First-principles data

Mg2ScSn3, film, in (100) orientation,, about 9 Å thick ({110} on the underlying tetragonal axes), with Zn for the outermost Mg by DFT (PBEsol) -> average nearest-neighbour interatomic distance 2.985 Å, geometric thickness (center to center of the outermost atoms) 6.984 Å, minimum distance d_min from a substitution site to any atom in the rest of the slab 2.899 Å